We ran PBEsol+U on CuFeBr2I2 (space group P1, triclinic) and found that its magnetic moment per atom is 0.00 μ_B/atom.
When NpGa3 (space group P4/mmm, tetragonal) is calculated with PBEsol (remark: not the ground state), the length of lattice vector a is 4.182 Å, the c is 4.217 Å, the mass per unit volume is 10.05 g/cm³, the mean nearest-neighbour distance is 2.957 Å, the distance from neptunium to the closest atom in its first coordination shell is 2.957 Å and the longest Np bond length in the first coordination shell is 2.969 Å.
We ran SevenNet-0 (machine-learned potential) on Cs4Ta3NbO12 (space group Im-3m) and found that its average volume per atom is 14.3 Å^3/atom.
We ran HSE06 on CuCd2InSe4 (space group I-42m, tetragonal) and found that its average volume per atom is 26.9 Å^3/atom.
When TiWN (space group P4/nmm, tetragonal) is calculated with PBEsol+DMFT, the largest lasting magnetic moment of any d shell in the paramagnetic regime is 0.079 μ_B, the largest unscreened (instantaneous) d-shell local moment is 1.440 μ_B and the mass enhancement m*/m is 1.062.
We ran PET-OMat-S+D3(BJ) (machine-learned potential) on Hg4SSe3 (space group Pmm2, orthorhombic) and found that its shear modulus (VRH average) is 14.15 GPa, its VRH-averaged elastic modulus E is 38.71 GPa, its Poisson's ratio νH in the Hill approximation is 0.368, its polycrystalline P-wave velocity is 2.953 km/s, its transverse wave speed cT in a polycrystalline solid is 1.348 km/s and its θD from elastic constants is 148.0 K.
We ran PBEsol on Mn2Pd3Ni (space group C2/m, monoclinic) (uniaxial [010] strain of -1.6%) and found that its density of states N(E) averaged over approximately EF ± 0.2 eV is 0.729 states/eV per atom, its electron spin polarization in an energy window around EF is -12.55 %, its maximum atom-resolved spin moment is 3.711 μ_B, its E_strain is 1.346 meV/atom and its uniaxial tensile stress (negative in compression) is -1.862 GPa.
We ran LDA on CsSiN (space group P4/nmm, tetragonal) and found that its hole effective mass (harmonic mean over directions) is 1.960 m_e.
When ZrWNbC3 (space group P3m1) is calculated with MACE-MPA-0 (machine-learned potential), the elastic stiffness coefficient c44 is 201.2 GPa, the Poisson's ratio νH in the Hill approximation is 0.289, the polycrystalline P-wave velocity is 7.550 km/s, the transverse wave speed cT in a polycrystalline solid is 4.115 km/s and the θD from elastic constants is 605.0 K.
We ran r2SCAN on OsRhPtNi (space group Pmmm) and found that its E_f is 0.17 eV atom⁻¹.
We ran LDA on CuZnO2 (space group P3m1, trigonal) (uniaxial [1-100] strain of +2%) and found that its theoretical Eg is 0.00 eV.
When In3Ga5Se5S3 (space group P3m1) (+1.5% biaxial strain in the (0001) plane, other dimensions held) is calculated with r2SCAN+D3(BJ), the CBM effective mass is 0.16 m_e.
We ran PBEsol on RbIBr2 (space group R-3m) and found that its lowest q = 0 optical phonon frequency ν_opt (minus sign if imaginary) is 45.17 cm^-1, its average electronic part of the relative permittivity is 2.840, its mean long-wavelength refractive index is 1.685 and its Δn (ne − no) is 0.595.
We ran MACE-MPA-0 (machine-learned potential) on HfCrIr6 (space group P4/mmm, tetragonal) and found that its bulk modulus is 306 GPa.
When Pb3Ti2O5F4 (space group I4/mmm, tetragonal) is calculated with r2SCAN, the average volume per atom is 12.9 Å^3/atom.
When MgAgZn2Se4 (space group Ama2, orthorhombic) is calculated with r2SCAN, the mass per unit volume is 4.918 g/cm³, the mean nearest-neighbour distance is 2.471 Å, the length of lattice vector a is 8.111 Å, the unit cell dimension b is 8.292 Å and the c is 11.62 Å.